Calculated properties

Compound  Space group  System  Functional  Remark  Total spin moment per cell [μ_B]  Maximum atom-resolved spin moment [μ_B]
tetradymite-type Bi2Te2Se  R-3m  rhenium on the bismuth site (Re_Bi), substituted fraction x = 1/14  mBEEF  -  2.001  1.569
TiZr2HfS8  P-3m1  phosphorus on the sulfur site (P_S) (site 1 of 4), substituted fraction x = 1/24  r2SCAN+D3(BJ)-ATM  doubtful  0.125  0.042
cubic diindium trioxide  -  iron on the indium site (Fe_In) (site 1 of 2), substituted fraction x = 1/16  vdW-DF2  -  5  4.061
GaCuSi2O6  R3  neutral gallium-on-silicon antisite (Ga_Si) (site 2 of 2), 40-atom supercell  LAK  doubtful  0.289  0.154